Simulation summary

Within PBEsol, Ir incorporated on the Zr sublattice (6-fold site) in hexagonal zirconium(II) oxide [P-62m, No. 189] (substitution level 1/27) is found to have a density of states within about 0.4 eV of the Fermi level of 0.145 states/eV per atom. Au incorporated on the Pd sublattice (site 2 of 4) in Zn3Pd5Sr4 [P-6m2, No. 187] (substitution level 1/15) was studied in PBEsol, where its density of states within about 0.4 eV of the Fermi level equals 0.409 states/eV per atom. Pd2AsSe [P21/c, No. 14] was studied in optB88-vdW, where its density of states within about 0.4 eV of the Fermi level equals 0.484 states/eV per atom. Co2HfSi2 [I4/mmm] was studied in HSE06, where its density of states within about 0.4 eV of the Fermi level equals 0.288 states/eV per atom. A neutral Al-on-Zn antisite (site 2 of 3) in Ba2Zn4AlSn3 [P-4m2] (30-atom cell) was studied in r²SCAN, where its density of states within about 0.4 eV of the Fermi level equals 0.265 states/eV per atom. C incorporated on the N sublattice (next to 3 Ti and 3 V) in VTiZrN3 [P3m1, No. 156] (substitution level 1/12) was studied in OFR2, where its density of states within about 0.4 eV of the Fermi level equals 0.468 states/eV per atom. Within LDA, Ga4V2Sc [I4/mmm, No. 139] is found to have a density of states within about 0.4 eV of the Fermi level of 0.585 states/eV per atom. A neutral Co antisite on the Ni site in Ni4CoFeS8 [I-4m2, No. 119] (28-atom supercell) was studied in r2SCAN+rVV10, where its density of states within about 0.4 eV of the Fermi level equals 0.496 states/eV per atom.